r2SCAN meta-GGA run on InGaZnO4 with an amorphous structure, 19 O atoms (those within 4 Å of the defect) at an O vacancy holding two H (charge 0; as two H on metals; the missing O was bonded to 1 In, 1 Ga and 1 Zn; nearest metals Ga at 1.9 Å, Zn at 2.3 Å, In at 2.5 Å, Ga at 2.8 Å and Ga at 3.1 Å) (remark: not checked against measurements; a learned potential made the glass; includes a lasting rearrangement of the glass) finished: mean initial-state O 1s binding-energy shift (relative to the same atoms without the defect) = -0.02 eV